DFT results

gas-phase ion-pair formation e⁻ + EtC≡CEt → CH3CH2CCCH2CH2⁺ (rearranged) + H⁻ + e⁻, parent molecule: 3-hexyne | B2GP-PLYP-D3(BJ)//ωB97X-D3(BJ) (remark: not checked against measurements) | thermodynamic energy threshold E_thr at 0 K 10.22 eV